Simulation summary

Ba₅SrO₆(101̄) surface (C2/m), top layer Ba₅SrO₆, then Ba₅SrO₆, from the bulk band edges | HSE | electron affinity χ: 0.53 eV
C₇H₃NO₄Pb(011) surface (P2₁/c), top layer H (out of C₂O₂H₃), then H (out of ONH), C, a half-occupied layer of C, PbO, ON (out of ONH), Pb, C₂O₂H₂ (out of C₂O₂H₃) and OH, from the bulk band edges | HSE | electron affinity χ: 2.66 eV
monoclinic lanthanum disulphide(100) surface, top layer S, then La, from the bulk band edges | r²SCAN | electron affinity χ: 4.70 eV
La₂Ti₂SiO₉(112̄) surface (C2/m), top layer O, then O and 2 O, from the bulk band edges | HSE | electron affinity χ: 3.21 eV
Cu₂ZnGeSe₂S₂(100) surface (Fmm2), top layer a half-occupied layer of Cu₂S₂, then ZnGeSe₂, from the bulk band edges | HSE | electron affinity χ: 4.79 eV
RbCaBr3 (Pnma), (010) surface, ending in half a plane of RbBr over Br, from the bulk band edges | HSE | electron affinity χ: 1.17 eV
chalcopyrite CuInS2 (I-42d), (101) surface, ending in S over In, from the bulk band edges | HSE | electron affinity χ: 4.70 eV [measured: CuInS2 (chalcopyrite, I-42d): electron affinity = 4.04 eV]
WOF₃(100) surface (P2₁2₁2₁), top layer F (out of OF), then F, F, W, O (out of OF), OF, W, F, F, F, F, W, OF and OF, from the bulk band edges | HSE | electron affinity χ: 6.92 eV
α-Ca₂SiO₃(OH)₂(100) surface, top layer H, then O, O (out of SiO), Si (out of SiO), Ca, O, OH and O, from the bulk band edges | r²SCAN | electron affinity χ: 0.80 eV
CsSb₂F₇(010) surface (C2/c), top layer 2 F, then F, from the bulk band edges | r²SCAN | electron affinity χ: 2.52 eV
SnSb2Te4 (R-3m), (10-110) surface, ending in Te over Sb, from the bulk band edges | r2SCAN+rVV10 | electron affinity χ: 4.07 eV
thiospinel CuFeCr₄S₈(311) surface, top layer 2 S (out of 3 S), then S and Fe, from the bulk band edges | r²SCAN | electron affinity χ: 5.39 eV